| Compound | Case | Method | Internuclear distance of the scissile In–O bond to the leaving group [Å] | Imaginary frequency (absolute value) [cm⁻¹] |
|---|---|---|---|---|
| fourth TS on the aqueous pathway for HF<sub>2</sub>⁻-induced In–O bond cleavage in the InCl<sub>2</sub>(H<sub>2</sub>O)–OIn(OH)<sub>2</sub>(H<sub>2</sub>O) cluster representing In<sub>2</sub>O<sub>3</sub> | 3 further explicit waters, etchant at 1 mol/L, a path on which the metal first binds the new group; at this point: In-O breaks and H transfer | B3LYP-D4/C-PCM | 2.500 | 587 |